Simulation summary

formula & system & theory & remark & O K-edge XANES peak height (absolute cross section, peak 1 of 2) [Mb] & σ$_{peak}$ (O K-edge, 2nd of 2 peaks) [Mb] \\
\hline
InGaZnO$_4$ in the amorphous phase & O atom (neighbours Ga at 1.85 Å (which has 4 O), Zn at 2.11 Å (4 O), Zn at 2.14 Å (4 O), In at 2.17 Å (6 O)), no defects, quench #2, broadening = 1 eV, energy calibrated to expt. ZnO peak & r2SCAN with a full core hole & not checked against measurements; a learned potential made the glass & 1.31 & 0.85 \\